At the LAK on r2SCAN geometries level, an In atom (bonded to 6 O; 3.56 Å from the defect) at an O vacancy holding one H (charge -1; as H on metal; the missing O was bonded to 1 In and 2 Ga; nearest metals In at 1.7 Å, Ga at 1.9 Å, Ga at 2.4 Å, In at 3.2 Å and Ga at 3.4 Å) in amorphous In-Ga oxide (In:Ga = 2:1) (remark: such values missed their lab check, which had only other elements; a learned potential made the glass; it may ionize in a larger cell; metals trap two of the electrons, and in HSE06 such forms are almost never as stable as charge +1) shows a ¹¹⁵In nuclear quadrupole coupling constant (C_Q) of 146 MHz.
At the DFT-r2SCAN level, an In atom (bonded to 5 O; 3.17 Å from the defect) at interstitial H (charge -1; as a hydroxyl; nearest metals Zn at 2.6 Å, In at 2.9 Å, In at 2.9 Å, Ga at 3.0 Å and In at 3.1 Å) in amorphous In-Ga-Zn-O (In:Ga:Zn = 3:1:1) (remark: such values missed their lab check, which had only other elements; a learned potential made the glass; it may ionize in a larger cell; metals trap two of the electrons, and in HSE06 such forms are almost never as stable as charge +1) shows a ¹¹⁵In nuclear quadrupole coupling constant (C_Q) of -239 MHz and an asymmetry η$_{Q}$ of the quadrupole coupling tensor of 0.23.
According to HSE06 on r2SCAN geometries, an In atom (bonded to 6 O; 3.40 Å from the defect) (the lower in coupling of 2 such) at an O vacancy holding one H (charge +1; as H on metal; the missing O was bonded to 2 In and 1 Ga; nearest metals In at 1.9 Å, In at 2.1 Å, Ga at 2.7 Å, Ga at 3.1 Å and Ga at 3.4 Å) in amorphous In-Ga-Zn-O (In:Ga:Zn = 3:2:1) (remark: such values missed their lab check, which had only other elements; a learned potential made the glass) has a ¹¹⁵In nuclear quadrupole coupling constant (C_Q) of -295 MHz.
According to HSE06 on r2SCAN geometries, an In atom (bonded to 5 O; 3.95 Å from the defect) at interstitial H (charge -1; as H on metal; nearest metals Zn at 1.7 Å, In at 2.1 Å, In at 2.2 Å, In at 3.0 Å and In at 3.0 Å) in amorphous In-Zn-O with In:Zn = 2:1 (remark: such values missed their lab check, which had only other elements; a learned potential made the glass; usually not the lowest form at this charge; the sign means little, as η is near 1) has a ¹¹⁵In nuclear quadrupole coupling constant (C_Q) of -248 MHz.
According to LAK on r2SCAN geometries, an In atom (bonded to 5 O; to 6 O without the defect; 3.75 Å from the defect) at an O vacancy holding two H (charge +2; as one H on metal and a hydroxyl; the missing O was bonded to 2 In and 1 Zn; nearest metals Zn at 1.9 Å, In at 2.3 Å, In at 2.5 Å, Zn at 2.7 Å and In at 3.4 Å) in amorphous In-Zn oxide (In:Zn = 5:1) (remark: such values missed their lab check, which had only other elements; a learned potential made the glass) has a ¹¹⁵In nuclear quadrupole coupling constant (C_Q) of 187 MHz.
At the HSE06 on r2SCAN geometries level, an In atom (bonded to 4 O; to 5 O without the defect; 2.42 Å from the defect) at an O vacancy with one H 2.3 Å away (charge -1; as H on metal; the missing O was bonded to 1 In and 4 Zn; the metals nearest to the vacant site are Zn at 1.5 Å, Zn at 1.7 Å, Zn at 2.0 Å, Zn at 2.4 Å and In at 2.4 Å) in amorphous In-Zn-O with In:Zn = 1:5 (remark: such values missed their lab check, which had only other elements; a learned potential made the glass; it may ionize in a larger cell; metals trap two of the electrons, and in HSE06 such forms are almost never as stable as charge +1) shows a ¹¹⁵In nuclear quadrupole coupling constant (C_Q) of 162 MHz.
According to HSE06 on r2SCAN geometries, an In atom (bonded to 5 O; 2.56 Å from the defect) at interstitial H (charge -1; as a hydroxyl; nearest metals Ga at 2.4 Å, In at 2.6 Å, In at 2.7 Å, In at 2.7 Å and In at 3.2 Å) in amorphous In-Ga-Zn-O (In:Ga:Zn = 10:1:1) (remark: such values missed their lab check, which had only other elements; a learned potential made the glass; metals trap two of the electrons, and in HSE06 such forms are almost never as stable as charge +1; includes a lasting rearrangement of the glass) has a ¹¹⁵In nuclear quadrupole coupling constant (C_Q) of 213 MHz.
According to r2SCAN with semicore states, an In atom (bonded to 5 O at 2.08 to 2.22 Å) in amorphous In-Ga-Zn-O (In:Ga:Zn = 1:1:4) (defect-free, quenched sample 5) (remark: such values missed their lab check, which had only other elements; a learned potential made the glass) has a ¹¹⁵In nuclear quadrupole coupling constant (C_Q) of -229 MHz.
According to DFT-r2SCAN, an In atom (bonded to 6 O; 2.61 Å from the defect) at interstitial H (charge -1; as a hydroxyl; nearest metals In at 2.6 Å, In at 2.6 Å, In at 2.7 Å, In at 2.7 Å and In at 3.1 Å) in amorphous In-Ga-O with In:Ga = 3:1 (remark: such values missed their lab check, which had only other elements; a learned potential made the glass; metals trap two of the electrons, and in HSE06 such forms are almost never as stable as charge +1; includes a lasting rearrangement of the glass) has a ¹¹⁵In nuclear quadrupole coupling constant (C_Q) of -65 MHz and an asymmetry η$_{Q}$ of the quadrupole coupling tensor of 0.21.
At the LAK on r2SCAN geometries level, an In atom (bonded to 5 O; 3.33 Å from the defect) (the lower in coupling of 2 such) at an O vacancy holding two H (charge 0; as two H on metals; the missing O was bonded to 1 In and 3 Zn; nearest metals In at 2.0 Å, Zn at 2.1 Å, Zn at 2.1 Å, Zn at 2.3 Å and In at 3.3 Å) in amorphous In-Zn oxide (In:Zn = 1:3) (remark: such values missed their lab check, which had only other elements; a learned potential made the glass) shows a ¹¹⁵In nuclear quadrupole coupling constant (C_Q) of 104 MHz.
At the LAK on r2SCAN geometries level, an In atom (bonded to 5 O; 3.91 Å from the defect) at an O vacancy holding two H (charge +2; as one H on metal and a hydroxyl; the missing O was bonded to 2 In and 1 Zn; nearest metals In at 1.8 Å, Zn at 2.5 Å, Zn at 2.7 Å, In at 2.8 Å and Zn at 3.2 Å) in amorphous In-Ga-Zn oxide (In:Ga:Zn = 2:1:2) (remark: such values missed their lab check, which had only other elements; a learned potential made the glass; the structure isn't a minimum in HSE06; includes a lasting rearrangement of the glass) shows a ¹¹⁵In nuclear quadrupole coupling constant (C_Q) of 348 MHz.
At the r2SCAN with semicore states level, an In atom (bonded to 6 O at 2.12 to 2.23 Å) (the lower in coupling of 2 such) in amorphous In$_{2}$O$_{3}$ (a-In$_{2}$O$_{3}$) (defect-free, quenched sample 6) (remark: such values missed their lab check, which had only other elements; a learned potential made the glass; the sign means little, as η is near 1) shows a ¹¹⁵In nuclear quadrupole coupling constant (C_Q) of -140 MHz.